DFT results

Within hybrid DFT (HSE06), monoclinic ZnSrP [C2/m, No. 12] is found to have an average nearest-neighbor distance at the 9-coordinate Sr site of 3.183 Å.